compound	symmetry	system	functional	remark	result	measured
As2O3	Pccn	-	DFT (PBEsol)	-	D_calc 4.213 g cm⁻³; avg. NN distance rNN 1.851 angstrom; cell parameter a 4.885 angstrom; lattice parameter c 5.162 angstrom; average of the 3 shortest interatomic distances from the As site 1.853 angstrom	As2O3 (arsenolite, Fd-3m): density 3.86 g/cm³ (298 K)
ordered Ge0.5Si2.5N4	Pm	-	DFT (PBE)	-	theoretical energy gap 4.11 eV	-
La-Ni-In-Ga compound La2NiIn5Ga5	I-4m2	(001) in-plane biaxial strain of -0.8%	DFT (PBE)	-	density of states N(E) averaged over approximately EF ± 0.4 eV 0.392 states/eV per atom; elastic strain energy 1.130 meV per atom; avg. in-plane stress (+ = tension) -0.831 GPa	-
ordered W0.25Mo0.75Te2	Pmm2	ε_biax = +1.6% in the (010) plane, all other strains zero	rev-vdW-DF2	doubtful	electron band mass 0.56 mₑ	-